Computed values

According to PBE0-D3(BJ)/SMD//B3LYP-D4, the combined attack of HF and H3O⁺ on a Ge(OH)3-OGe(OH)3 cluster representing GeO2 with Ge–O bond rupture in aqueous medium (3 further explicit waters, etchant at 1 mol/L, its parts already together, associative path) (remark: this method missed its lab check; in ωB97M-V/SMD it lies below a neighboring minimum, so is no barrier from that side) has a relative Gibbs energy of TS2 (hydrogen transfer, 25 °C, separated reactants as zero) of 17.0 kJ mol⁻¹.
At the ωB97M-V/C-PCM//B3LYP-D4 level, the aqueous oxidation of the Si-C bond of SiF3-CH3 (a cluster model of a low-k organosilicate) by peracetic acid (3 further explicit waters, etchant at 1 mol/L, multistep oxidation) (remark: this method missed its lab check; probably too high, as this functional overestimates saddles with a long O-O bond) shows a Gibbs energy of the second transition state relative to the separated reactants (C-O forms, Si-C breaks and O-O breaks, 25 °C) of 158.1 kJ/mol.
At the PBE0-D3(BJ)/SMD//B3LYP-D4 level, the aqueous cleavage of the Y-O bond of Y(OH)F(H2O)-OY(OH)2(H2O) (a cluster model of Y2O3) by HF with H3O⁺ (3 further explicit waters, etchant at 1 mol/L, its parts already together, a path on which the metal first binds the new group) (remark: this method missed its lab check; in ωB97M-V/SMD it lies below a neighboring minimum, so is no barrier from that side; includes the metal's uptake of water; the metal may hold too few waters; forms with a further bridge, which can be much lower, were left out) shows a free energy of the second transition state (Y–O bond breaking) relative to the isolated reactants at 25 °C of -166.3 kJ mol⁻¹.
At the r2SCAN-D4/SMD//B3LYP-D4 level, the reaction of HCl with Ge(OH)2F–OSiH3 (model compound for oxidized SiGe) that cleaves the Ge–O linkage in aqueous solution (3 further explicit waters, etchant at 1 mol/L, its parts already together, associative path) (remark: this method missed its lab check; in ωB97M-V/SMD it lies below a neighboring minimum, so is no barrier from that side) shows a relative Gibbs energy of TS2 (hydrogen transfer, 25 °C, separated reactants as zero) of 12.5 kJ mol⁻¹.
At the PBE0-D3(BJ)/SMD//B3LYP-D4 level, HF2⁻ attack on a SiH3-SnH3 cluster representing SiGeSn with Si–Sn bond rupture in aqueous medium (3 further explicit waters, etchant at 1 mol/L, associative path) (remark: this method missed its lab check; no saddle was found, so a constrained structure stands in for it) shows a free energy of the second transition state (Si–Sn bond breaking) relative to the isolated reactants at 25 °C of 56.6 kJ mol⁻¹.
According to r2SCAN-D4/SMD//B3LYP-D4, Si–O bond cleavage in the low-k organosilicate cluster model Si(CH3)(OH)2–OSiH3 by HF with H3PO4 in aqueous solution (3 further explicit waters, etchant at 1 mol/L, its parts already together, associative path) (remark: this method missed its lab check; in ωB97M-V/SMD it lies below a neighboring minimum, so is no barrier from that side) has a relative Gibbs energy of TS2 (hydrogen transfer, 25 °C, separated reactants as zero) of 46.3 kJ mol⁻¹ and a Gibbs free energy of TS3 (Si-O bond cleavage) relative to the separated reactants at 25 °C of 56.3 kJ mol⁻¹.
According to PBE0-D3(BJ)/SMD//B3LYP-D4, acid hydrolysis of the In–Sb bond in the InSb cluster model InCl2(H2O)-SbH2 by aqueous H3O⁺ (3 further explicit waters, etchant at 1 mol/L, hydrolysis) (remark: this method missed its lab check; no saddle was found, so a constrained structure stands in for it; includes the metal's uptake of water; the metal may hold too few waters) has a free energy of the second transition state (In–Sb bond breaking) relative to the isolated reactants at 25 °C of 73.5 kJ mol⁻¹.
According to LC-ωPBE-D3(BJ)/SMD//B3LYP-D4, the cleavage of the SiF2-Si backbond by HF2⁻ in water on an edge of the H-capped Si10 cage model of Si(100) (3 further explicit waters, etchant at 1 mol/L, associative path) (remark: this method missed its lab check; no saddle was found, so a constrained structure stands in for it) has a free energy of the Si–Si cleavage transition state TS2 at 25 °C relative to the reactants at infinite separation of 71.5 kJ mol⁻¹.